Formula  System  Theory  Remark  Result
amorphous SiO2 with 4.1 OH/nm²  reaction O-H* + Ru(tmm)(CO)3 → O-Ru(CO)3(tmm·H)* (Ru(tmm)(CO)3 = tricarbonyl(trimethylenemethane)ruthenium) at a full inhibitor layer of tris(dimethylamino)(methyl)silane (bound by SiMe(NMe2)3 + H* → SiC5H15N2* + C2H7N; 1.4 per nm²), less one molecule per cell,, 1.45 nm² slab cell, gas phase at 10 Pa  transition-state theory on rev-vdW-DF2//r²SCAN+rVV10  not checked against measurements; one patch of a glass that a learned potential made; the slab has a lower form; with estimated vibrations  Arrhenius parameter E_a for the rate constant from the adsorbed state at 250 °C 0.95 eV; log10 k_fwd (k_fwd in s⁻¹, adsorbed reactant) at 250 °C 3.2; log10 of the reverse rate constant in s⁻¹ at 250 °C 0.5; log10(forward TOF / s⁻¹) at 250 °C, without the back reaction -4.6
amorphous HfO2 with 6.7 OH/nm²  reaction O-H* + HfCp(NMe2)3 → O-Hf(C5H5)(NMe2)2* + HNMe2 (HfCp(NMe2)3 = (cyclopentadienyl)tris(dimethylamido)hafnium) at a full inhibitor layer of iodoethane (bound by EtI → C2H5* + I*; 1.7 per nm²), 1.19 nm² slab cell, gas phase at 10 Pa  transition-state theory on HSE06-D3(BJ)//r²SCAN+rVV10  not checked against measurements; from a constrained structure, not a true saddle; one patch of a glass that a learned potential made; with estimated vibrations  Arrhenius parameter E_a for the rate constant from the adsorbed state at 250 °C 0.78 eV; log10 k_fwd (k_fwd in s⁻¹, adsorbed reactant) at 250 °C 0.6; log10 of the reaction probability per impingement at T = 250 °C -8.4
non-crystalline Si3N4 with 4.3 surface NH2 and 4.3 surface NH per square nanometer  reaction [CH2O3S]H* + RuO4 → [CH2O3S]ORuO2(OH)* at a full inhibitor layer of methanesulfonic acid (bound by MeSO3H + NH2* → CH3SO3* + NH3; 3.4 per nm²), 1.16 nm² slab cell, gas phase at 10 Pa  transition-state theory on optB88-vdW//r²SCAN+rVV10  not checked against measurements; an unconfirmed saddle; its edge-sharing tetrahedra may be unusually reactive; one patch of a glass that a learned potential made; the slab has a lower form; with estimated vibrations  Arrhenius parameter E_a for the rate constant from the adsorbed state at 250 °C 1.68 eV; log10 k_fwd (k_fwd in s⁻¹, adsorbed reactant) at 250 °C -4.9; log10 of the reverse rate constant in s⁻¹ at 250 °C -4.4; log10 of the reaction probability per impingement at T = 250 °C -15.4
bare TiN(100) slab  reaction ethanedithiol → C2H5S2* + H* (by S-H scission, on the surface's metal atoms; ethanedithiol = 1,2-ethanedithiol), 1.16 nm² slab cell, gas phase at 10 Pa  transition-state theory on r²SCAN+rVV10  this method missed its lab check on sticking probabilities; a structure isn't fully relaxed; its electronic state is in doubt; with estimated vibrations  Arrhenius parameter E_a for the rate constant from the adsorbed state at 250 °C 0.47 eV; log10 of the prefactor of the reaction from the adsorbed state in s⁻¹ at 250 °C 12.5; log10 k_fwd (k_fwd in s⁻¹, adsorbed reactant) at 250 °C 7.9
a-Al2O3 with 7.2 F/nm²  reaction F* + aniline → NHPh* + HF, 1.11 nm² slab cell, gas phase at 10 Pa  transition-state theory on r²SCAN+rVV10  this method missed its lab check on sticking probabilities; includes a rearrangement of the surface; one patch of a glass that a learned potential made; the slab has a lower form  Arrhenius parameter E_a for the rate constant from the adsorbed state at 250 °C 2.17 eV; log10 of the prefactor of the reaction from the adsorbed state in s⁻¹ at 250 °C 13.0; log10 k_fwd (k_fwd in s⁻¹, adsorbed reactant) at 250 °C -7.9
bare Ru(0001) surface  reaction [C4H7O]* + Hf(MeCp)2Me(OMe) → Me* + [C4H7O]Hf(MeCp)2(OMe)* (Hf(MeCp)2Me(OMe) = methoxo(methyl)bis(methylcyclopentadienyl)hafnium) at a full inhibitor layer of butanal (bound by butanal → C4H7O* + ½ H2; 3.8 per nm²), less one molecule per cell,, 1.57 nm² slab cell, gas phase at 10 Pa  transition-state theory on optB88-vdW//r²SCAN+rVV10  not checked against measurements; an unconfirmed saddle; with estimated vibrations  Arrhenius parameter E_a for the rate constant from the adsorbed state at 250 °C 0.58 eV; log10 k_fwd (k_fwd in s⁻¹, adsorbed reactant) at 250 °C 4.9; log10 of the reverse rate constant in s⁻¹ at 250 °C 1.6; log10(forward TOF / s⁻¹) at 250 °C, without the back reaction 1.4
bare Cu(111)  reaction ethanedithiol → C2H5S2* + H* (by S-H scission; ethanedithiol = 1,2-ethanedithiol), 0.88 nm² cell, gas at 10 Pa  transition-state theory on optB88-vdW//r²SCAN+rVV10  r2SCAN+rVV10 missed its lab check on sticking probabilities  Arrhenius parameter E_a for the rate constant from the adsorbed state at 250 °C 0.30 eV; log10 k_fwd (k_fwd in s⁻¹, adsorbed reactant) at 250 °C 10.0; log10 of the reverse rate constant in s⁻¹ at 250 °C 3.9; log10 of the reaction probability per impingement at T = 250 °C 0.0
bare W(110) surface  reaction C4H11OSi* + H2O → SiMe3(OMe) + OH* at a full inhibitor layer of methoxytrimethylsilane (bound by SiMe3(OMe) → SiC4H11O* + ½ H2; 2.7 per nm²), 1.48 nm² slab cell, gas phase at 10 Pa  transition-state theory on optB88-vdW//r²SCAN+rVV10  r2SCAN+rVV10 missed its lab check on layers' densities and losses; some of the layer's molecules broke further as it was packed  Arrhenius parameter E_a for the rate constant from the adsorbed state at 250 °C 0.46 eV; log10 k_fwd (k_fwd in s⁻¹, adsorbed reactant) at 250 °C 6.7; log10 of the reverse rate constant in s⁻¹ at 250 °C 1.3; log10 of the reaction probability per impingement at T = 250 °C -6.9
bare Co(0001)  reaction MoF6 → MoF5* + F*, 0.84 nm² cell, gas at 10 Pa  transition-state theory on optB88-vdW//r²SCAN+rVV10  r2SCAN+rVV10 missed its lab check on sticking probabilities  Arrhenius parameter E_a for the rate constant from the adsorbed state at 250 °C 0.71 eV; log10 k_fwd (k_fwd in s⁻¹, adsorbed reactant) at 250 °C 5.5; log10(forward TOF / s⁻¹) at 250 °C, without the back reaction 4.2
amorphous InGaZnO4 with 6.9 OH per nm²  reaction O-H* + HfCl4 → O-HfCl3* + HCl at a full inhibitor layer of (dimethylamino)trimethylsilane (bound by SiMe3(NMe2) + H* → SiC3H9* + C2H7N; 3.4 per nm²), 1.16 nm² cell, gas at 10 Pa  transition-state theory on r²SCAN+rVV10  not checked against measurements; from a constrained structure, not a true saddle; one patch of a glass that a learned potential made; the slab has a lower form; the true top may be higher; with estimated vibrations  Arrhenius parameter E_a for the rate constant from the adsorbed state at 250 °C 1.49 eV; log10 of the prefactor of the reaction from the adsorbed state in s⁻¹ at 250 °C 10.6; log10 k_fwd (k_fwd in s⁻¹, adsorbed reactant) at 250 °C -3.8; log10 of the reaction probability per impingement at T = 250 °C -17.7